[r²SCAN] AgCu2SnF8 (C2/m, monoclinic): sizes of spin moments (with spin-orbit coupling, Cu) = 0.43 μB, net spin moment (with spin-orbit coupling) = 0.99 μB per formula unit
[r²SCAN] Ce2Ni3OsSi4 (P-4m2, tetragonal): sizes of spin moments (with spin-orbit coupling, Ce) = 0.55 μB
[r2SCAN+rVV10] K3CrPu3S8 (R-3m, rhombohedral): sizes of spin moments (with spin-orbit coupling, Cr) = 2.90 μB, sizes of spin moments (with spin-orbit coupling, Pu) = 4.32 μB, net spin moment (with spin-orbit coupling) = 16.56 μB per formula unit
[r²SCAN] K5AmO5 (C2/m, monoclinic): sizes of spin moments (with spin-orbit coupling, Am) = 3.78 μB
[r²SCAN] Ni2RuPt3 (Cmmm): sizes of spin moments (with spin-orbit coupling, Ru) = 0.69 μB, sizes of spin moments (with spin-orbit coupling, Pt) = 0.23 μB, net spin moment (with spin-orbit coupling) = 2.94 μB per formula unit
[r²SCAN] W3Cr4 (I4/mmm, tetragonal): sizes of spin moments (with spin-orbit coupling, Cr) = 1.70 μB
[r²SCAN] Fe2RhPt (P4/mmm, tetragonal): sizes of spin moments (with spin-orbit coupling, Fe) = 3.34 μB
[r²SCAN] LiBa2PuO6 (Fm-3m, cubic): sizes of spin moments (with spin-orbit coupling, Pu) = 1.07 μB
[r2SCAN+rVV10] TlAgNpCl6 (P-31c, trigonal): sizes of spin moments (with spin-orbit coupling, Np) = 2.73 μB, net spin moment (with spin-orbit coupling) = 2.87 μB per formula unit
[r2SCAN+rVV10] PuSe2Cl4 (P-1, triclinic): sizes of spin moments (with spin-orbit coupling, Pu) = 4.00 μB, net spin moment (with spin-orbit coupling) = 4.37 μB per formula unit
[r²SCAN] Na3OsO4 (P2/c, monoclinic): sizes of spin moments (with spin-orbit coupling, Os) = 1.19 μB
[r²SCAN] RaPu(PO4)2 (C2/c, monoclinic): sizes of spin moments (with spin-orbit coupling, Pu) = 3.50 μB, net spin moment (with spin-orbit coupling) = 3.86 μB per formula unit